trigonal Ge2 Li2 Mg5 Te8 [P-3m1]
functional: r2SCAN meta-GGA
ε_∞: 10.59

rhombohedral Ac1 Te2 Tl1 [R-3m]
functional: HSE06 hybrid DFT
theoretical E_g: 1.71 eV

tetragonal Na1 P2 Rh2 [I4/mmm], element: Rh
functional: r2SCAN, initial state alone
mean Rh 3d5/2 core-electron binding energy (CEBE) neglecting final-state effects: 307.81 eV
maximum Rh 3d5/2 BE difference between sites (initial-state estimate): 0.00 eV

LiPtH2 [P4/mmm]
functional: r2SCAN meta-GGA
V/N: 8.8 Å³ per atom

tetragonal Ba1 S2 Te1 Zr1 [P4/nmm]
functional: r2SCAN+rVV10
theoretical E_g: 0.66 eV

tetragonal Al5 Li1 Ti2 [I4/mmm]
functional: r2SCAN meta-GGA
magnetization M: 0.00 Bohr magnetons per atom

CdGeSiO5 [C2/c]
functional: HSE06 hybrid DFT
V/N: 10.8 Å³ per atom

GaBr3Cl6 [R-3]
functional: rev-vdW-DF2
volumetric mass density: 3.21 g/cm³
energy relative to competing phases: 49 meV atom⁻¹

Ni2PtSi [I4/mcm]
functional: r2SCAN meta-GGA
volumetric mass density: 11.83 g/cm³
energy relative to competing phases: 19 meV atom⁻¹
cohesive energy per atom: 5.40 eV per atom
electronic density of states at the Fermi level N(E_F): 0.27 per eV per atom

NaLaW2O8 [I-4], gap: HSE06
functional: the Bethe-Salpeter equation (on r2SCAN's bands)
BSE binding energy of the lowest singlet exciton: 1.626 eV
energy of the first bright exciton relative to the lowest singlet exciton: 388 meV
energy spacing from the lowest singlet exciton (S_1) to the first nondark one: 172 meV
total oscillator strength f_tot of the first bright exciton: 0.53 per nm³
oscillator strength of the first bright exciton along its strongest polarization direction: 1.6 per nm³
ΔE_ST: 178.0 meV

tetragonal Mg1 Pt2 V1 [P4/mmm]
functional: r2SCAN, for the best-conducting or the mean polarisation
ħω_p of the lowest plasmon (most conductive polarisation or polarisation average): 10.82 eV

tetragonal F3 K1 Li2 [I4/mmm]
functional: r2SCAN+rVV10
ΔH_f: -3.11 eV per atom